rhombohedral LaAlO3, Mg-Mg pair (Mg(Al)–Mg(Al))
functional: HSE06 hybrid DFT
remark: a level of Mg_Al–Mg_Al may be missing
pair binding energy ((Mg(Al)-Mg(Al))′′ from Mg(Al)′ + Mg(Al)′, isolated defects minus complex): -0.27 eV